Calculated properties

Task: estimate the CCSD(T)//ωB97X-D3(BJ) result for the gas-phase dissociation GaMe(NEt2) → Ga(NEt2) + CH3 (remark: not checked against measurements).
Answer: BDE(0 K) 1.08 eV

Task: estimate the CCSD(T)//ωB97X-D3(BJ) result for the gas-phase dissociation MoO2(NEtMe) → MoO2 + NEtMe (remark: not checked against measurements; some of this molecule's thresholds have a large triples correction).
Answer: BDE(0 K) 4.06 eV

Q: What does B2GP-PLYP-D3(BJ)//ωB97X-D3(BJ) give for the gas-phase dissociation Ti(NHtBu)(OMe)3 → Ti(NHtBu)(OMe)2 + OCH3 (remark: not checked against measurements)?
A: The BDE(0 K) is 4.24 eV.

Q: What does ωB97M-V//ωB97X-D3(BJ) give for the gas-phase dissociation CoFCl(tmeda) → CoF(tmeda) + Cl (tmeda: tetramethylethylenediamine) (remark: not checked against measurements)?
A: The BDE(0 K) is 4.56 eV.

Q: What does ωB97M-V//ωB97X-D3(BJ) give for the gas-phase dissociation AsMe2(OSiMe3) → AsMe2 + OSiMe3 (remark: not checked against measurements)?
A: The BDE(0 K) is 3.73 eV.

Q: What does ωB97M-V//ωB97X-D3(BJ) give for Cr(OAc)$_{3}$(g) dissociating to Cr(OAc)$_{2}$(g) and OAc(g) (remark: not checked against measurements)?
A: The BDE(0 K) is 3.62 eV.

Q: What does B2GP-PLYP-D3(BJ)//ωB97X-D3(BJ) give for the BH(NiPr$_{2}$) + H channel of gas-phase BH$_{2}$(NiPr$_{2}$) dissociation (remark: not checked against measurements)?
A: The BDE(0 K) is 4.43 eV.

Q: What does r2SCAN-D4//ωB97X-D3(BJ) give for the gas-phase dissociation La(SiMe3)Cl2 → La(SiMe3)Cl + Cl (remark: not checked against measurements)?
A: The BDE(0 K) is 5.44 eV.